Simulation summary

Formula	Space group	Case	Theory	Remark	Result	observed
chromium hafnium carbide Cr2Hf2C3	C2/m, No. 12	(001) surface, 9.7 Å film	PBEsol	-	average nearest-neighbor distance 1.997 Å; film thickness (nucleus to nucleus) 7.925 Å; separation of the closest pair of atoms 1.846 Å	-
intermetallic Ir4Ni5	I4/mmm, No. 139	-	r2SCAN	-	electronic DOS in a window of about ±0.4 eV centered on the Fermi energy 1.390 states/eV per atom	-
lithium superoxide (LiO2)	Pbca, No. 61	(001) surface, 7.4 Å film	PBEsol	-	surface energy σ 0.33 J/m^2	-
ZnRe2O8	P-3m1	sheet, 1 layer	r²SCAN+D3(BJ)	-	average nearest-neighbor distance 1.760 Å; z_max − z_min of the atomic positions 6.952 Å; lattice parameter a 5.743 Å	-
In2Sn3S7	P21/m	neutral Sn vacancy (site 2 of 3), 48-atom cell, from the pure elements	PBEsol	-	formation energy 1.65 eV	-
intermetallic Ir4CoAl5	P4/mmm, No. 123	(101) surface, 11.6 Å film	PBEsol+DMFT	-	max. long-lived d moment (PM state) 0.203 μB; highest instantaneous on-site magnetic moment of the d electrons 1.347 μB; quasiparticle mass renormalisation 1.134	-
Sr4O3F2	C2/m, No. 12	(010) surface, 5.4 Å film	LDA	-	valence band maximum below the vacuum level 2.91 eV	-
Hf2Sn2S7Se	P3m1	In substituting for Sn (next to 6 S), 1 in 6	rev-vdW-DF2	-	substitutional energy 0.77 eV	-
Sc4As3Se	Pm-3m	-	MS1	-	E_form -1.56 eV atom⁻¹	-
intermetallic Au8Sn	I4/mmm, No. 139	(001) surface, 8.2 Å film	BEEF-vdW	doubtful	electronic DOS in a window of about ±0.2 eV centered on the Fermi energy 0.269 states/eV per atom	-
Hf3AuCu2Zn3	P31m	neutral Zn vacancy, 27-atom cell	r²SCAN+D3(BJ)	-	electronic DOS in a window of about ±0.4 eV centered on the Fermi energy 0.622 states/eV per atom	-
Nb6WC2N5	P1	neutral N vacancy (site 5 of 5), 28-atom cell, from the pure elements	MACE-MPA-0 (machine-learned potential)	-	formation energy 2.96 eV	-
Cd3Zn3SeTe5	P3m1, No. 156	neutral cadmium antisite on the tellurium site (CdTe) (site 5 of 5), 36-atom cell, from the pure elements	PBEsol	-	formation energy 2.54 eV	-
intermetallic HfZn3Al2Ga	C2/m, No. 12	-	r2SCAN	-	electronic DOS in a window of about ±0.4 eV centered on the Fermi energy 0.291 states/eV per atom; G_Hill 54.15 GPa; E_Hill 134.9 GPa; E_mix (ref. HfZn3Ga3 and HfZn3Al3, both R-3m) -4.057 meV/atom; polycrystalline Poisson's ratio ν (Hill average) 0.246; polycrystalline longitudinal sound velocity 4.917 km/s	-
intermetallic MnFe2PdNi2	P4/mmm, No. 123	-	SevenNet-0 (machine-learned potential)	-	C44 78.02 GPa; polycrystalline Poisson's ratio ν (Hill average) 0.313; polycrystalline longitudinal sound velocity 4.888 km/s; transverse sound velocity vt of the polycrystalline aggregate 2.550 km/s; ΘD (elastic) 366.8 K	-
titanium vanadium nitride TiVN	P4/nmm, No. 129	-	PBEsol	-	atomic volume 10.8 Å3/atom	-
Mg3Cd3S4Te2	P3m1, No. 156	selenium at the tellurium position (SeTe) (next to 1 Cd and 3 Mg), 1 in 8	PBEsol	-	substitutional energy -0.89 eV	-
Pt3Pd2	I4/mmm	(110) surface, 7.8 Å film	r²SCAN+SOC	-	electronic DOS in a window of about ±0.2 eV centered on the Fermi energy 1.470 states/eV per atom	-
cadmium telluride (CdTe)	Pnma, No. 62	(001) surface, 11.5 Å film	HSE06	-	calculated band gap 2.02 eV	bulk CdTe (F-43m): band gap 1.49 eV (300 K)
Si5Ge3Sn2	Imm2	neutral Si vacancy (site 1 of 5), 30-atom cell, from the pure elements	PBEsol	-	formation energy 1.49 eV	-
Fe5Rh3	Im-3m	-	PBEsol	-	bulk modulus B0 218 GPa	-
Sr3GeO	Pnma	S substituting for O, 1 in 8	PBEsol0	-	calculated maximum bandgap in the neighbourhood of the Fermi energy 1.760 eV; calculated energy separation between the highest filled and lowest empty states 1.760 eV	-
Cu2B2SSe3	C2	Te substituting for S, 1 in 4	HSE06	doubtful: it includes the strain energy of another functional's geometry	substitutional energy 1.34 eV	-
intermetallic Au2Ga5	C2/c, No. 15	(001) surface, 4.9 Å film	HSE06	doubtful: it includes the strain energy of another functional's geometry	surface energy σ 0.56 J/m^2	-